α-hexaboron monoxide ((0001)-plane biaxial strain: -3%, cell clamped out of plane) was studied in LAK (remark: doubtful), where its direction-averaged hole mass mh (harmonic mean) equals 0.558 m_0.

antifluorite dilithium selenide (Fm3̄m) (at 4 GPa) was studied in WC, where its direction-averaged hole mass mh (harmonic mean) equals 0.537 m_0.

Within SCAN, NaCl-type sodium bromide is found to have a direction-averaged hole mass mh (harmonic mean) of 1.040 m_0.

Within PW91, zincblende boron nitride ((111) biaxial strain, ε = -0.5%) is found to have a direction-averaged hole mass mh (harmonic mean) of 0.526 m_0, a total energy per atom referenced to zero strain of 1.067 meV per atom and an average in-plane normal stress (+ tensile, − compressive) of -5.287 GPa.

Within rSCAN, rhombohedral KLaS₂ (potassium lanthanum sulfide) (R3̄m) is found to have a direction-averaged hole mass mh (harmonic mean) of 0.830 m_0.

Within PBE+D3(BJ), perovskite potassium magnesium hydride (uniaxial strain ∥ [111]: -1.5%) is found to have a direction-averaged hole mass mh (harmonic mean) of 0.683 m_0, a total energy per atom referenced to zero strain of 0.887 meV per atom and a longitudinal stress in uniaxial tension (+) or compression (−) of -1.413 GPa.

half-Heusler NiTiSi was studied in DFT-PBEsol, where its direction-averaged hole mass mh (harmonic mean) equals 1.139 m_0, its Voigt–Reuss–Hill shear modulus equals 100.4 GPa, its VRH Young's modulus equals 252.0 GPa, its elastic stiffness constant C11 equals 289.2 GPa and its elastic stiffness constant C12 equals 112.0 GPa.

Within DFT-PBE, cubic strontium difluoride (at 10 GPa) (remark: doubtful) is found to have a direction-averaged hole mass mh (harmonic mean) of 2.082 m_0.

Within DFT-PBEsol, NaBiSe2 (R-3m) (on the lattice of NaInSe2) is found to have a direction-averaged hole mass mh (harmonic mean) of 0.900 m_0.

Within vdW-DF2, cubic PMW (keeping the Ba₂MgWO₆ lattice) (remark: doubtful) is found to have a direction-averaged hole mass mh (harmonic mean) of 1.972 m_0.

fluorite cadmium difluoride (Fm3̄m) was studied in DFT-PBEsol (remark: doubtful), where its direction-averaged hole mass mh (harmonic mean) equals 2.740 m_0.

Within PW91, InAlN2 (R-3m) (+3.38% shear strain between [1-100] and [0001]) (remark: doubtful) is found to have a direction-averaged hole mass mh (harmonic mean) of 0.698 m_0.

cristobalite-type boron orthophosphate (at 1.5 GPa) was studied in PBE+D3(BJ) (remark: doubtful), where its direction-averaged hole mass mh (harmonic mean) equals 2.318 m_0.

Experiment gives AlAs (F-43m) at ambient pressure a shear modulus of 44 GPa and a Young's modulus of 116 GPa. Experiment gives AlAs (zinc blende, F-43m) at ambient pressure a C12 of 57.2 GPa (300 K). Experiment gives AlAs (zincblende, F-43m) at ambient pressure a C11 of 119 GPa (298 K). Within DFT-PBEsol, AlAs (aluminium arsenide) (at 4 GPa) is found to have a direction-averaged hole mass mh (harmonic mean) of 0.248 m_0, a Voigt–Reuss–Hill shear modulus of 39.64 GPa, a VRH Young's modulus of 103.5 GPa, an elastic stiffness constant C11 of 123.4 GPa and an elastic stiffness constant C12 of 71.61 GPa.

Within r²SCAN+D3(BJ), trigonal AlGaN₂ (P3m1) ((0001) biaxial strain, ε = -2.4%) is found to have a direction-averaged hole mass mh (harmonic mean) of 0.595 m_0.

Within PBEsol+D3(BJ), trigonal Mg₂CaAs₂ (P3̄m1) is found to have a direction-averaged hole mass mh (harmonic mean) of 0.227 m_0.

Experimentally, Si (phase not stated) at ambient pressure has a hole mass of 0.16 m_e (smallest effective mass). hexagonal diamond Si (P63/mmc) (at 2 GPa) was studied in DFT-PBEsol (remark: doubtful: the gap is so narrow that the bands may be inverted), where its direction-averaged hole mass mh (harmonic mean) equals 0.268 m_0.

alpha-quartz silicon(IV) oxide ((0001) biaxial strain, ε = -1%) was studied in PBE+D3(BJ) (remark: doubtful), where its direction-averaged hole mass mh (harmonic mean) equals 3.322 m_0.

tetragonal Al₃GaAs₄ (I4̄2m) was studied in DFT-PBEsol, where its direction-averaged hole mass mh (harmonic mean) equals 0.196 m_0.

Within PBE+SOC, tetragonal YGaN₂ (P4̄m2) is found to have a direction-averaged hole mass mh (harmonic mean) of 1.391 m_0.

Within DFT-PBE, antifluorite disodium selenide (Fm3̄m) (at 0.5 GPa) (remark: doubtful) is found to have a direction-averaged hole mass mh (harmonic mean) of 0.764 m_0.

monoclinic AlB₃N₄ (Cm) was studied in DFT-PBEsol, where its direction-averaged hole mass mh (harmonic mean) equals 0.944 m_0, its Voigt–Reuss–Hill shear modulus equals 221.0 GPa, its VRH Young's modulus equals 535.2 GPa, its Γ-point frequency of the computational cell's topmost phonon branch equals 1059 cm-1, its energy of mixing ΔE_mix (reference states: AlN and BN, both in space group P63mc) equals 290.4 meV per atom and its ν (Hill average) equals 0.211.

PbAg2S2 (P-3m1) was studied in DFT-PBE (remark: doubtful: the gap is so narrow that the bands may be inverted), where its direction-averaged hole mass mh (harmonic mean) equals 0.958 m_0.

Measurements on GaP (zincblende, F-43m) at ambient pressure find a hole mass of 0.5 m_e (300 K). Within DFT (LDA), zinc-blende GaP (F-43m) (at 2 GPa) is found to have a direction-averaged hole mass mh (harmonic mean) of 0.209 m_0.